DFT results

When an extra Y atom in OSG (SiCOH) with a CH3:Si ratio of 1:3 (net charge 0, mean of per-cell minimum-energy sites) is calculated with r2SCAN meta-GGA (remark: not checked against measurements; the glass is a bond-switching model), the solution energy referenced to bulk Y is 0.50 eV and the E_sol (ref. free Y atom) is -3.61 eV.
We ran r²SCAN+rVV10 on r²SCAN geometries on Zn interstitial in a-La₂O₃ (q = +2, midgap Fermi level, mean over the most stable site in each supercell) (remark: not checked against measurements; a learned potential made the glass; the glass settled further in some cells) and found that its solution energy referenced to bulk Zn is -0.53 eV and its E_sol (ref. free Zn atom) is -2.21 eV.
When a substitutional vanadium impurity at the Ti site in pentatitanium trisilicide in No. 193 (most stable of the symmetry-inequivalent sites) is calculated with RPBE on r²SCAN geometries (remark: not checked against measurements), the dissolution energy of V with elemental bulk V and Ti as reference states is 0.07 eV.
We ran DD-PBE0 on r²SCAN geometries on V interstitial in a-Si₃N₄ (q = +1, midgap Fermi level, mean over the most stable site in each supercell) (remark: not checked against measurements; a learned potential made the glass; the guest binds to a flaw of the glass in some cells) and found that its E_sol (ref. free V atom) is -3.65 eV.
We ran PBEsol on r²SCAN geometries on the Pd_W defect in tungsten disilicide in No. 139 (remark: not checked against measurements; may not be converged with the cell's size) and found that its dissolution energy of Pd with elemental bulk Pd and W as reference states is 1.79 eV.
When P trapped at a vacancy of Ti in titanium trialuminide in No. 139 (P with 3 Ti and 9 Al neighbors, one Al leaving its site to form the antisite Al_Ti, incl. vacancy formation, μ_P from P2(g), μ_Ti from pure Ti) is calculated with r²SCAN+rVV10 on rescaled r²SCAN geometries (remark: not checked against measurements), the heat of solution without zero-point correction is 0.78 eV and the energy of dissolution (r2SCAN ZPVE included) is 0.80 eV.
We ran optB86b-vdW on r²SCAN geometries on the Co_Ni defect in trinickel silicide in No. 221 (chemical potentials bounded by the elemental phases or spontaneous vacancy formation, competing compounds not considered) (remark: not checked against measurements) and found that its defect formation energy of dissolved Co, Ni-rich chemical potentials, bulk Co reference is 0.35 eV and its defect formation energy of dissolved Co, Si-rich chemical potentials, bulk Co reference is -0.26 eV.
We ran PBEsol on r²SCAN geometries on the Mgᵢ defect in titanium monosilicide in No. 62 (remark: not checked against measurements; it pushes an atom of Si off its site) and found that its solution energy of Mg relative to bulk Mg is 5.55 eV.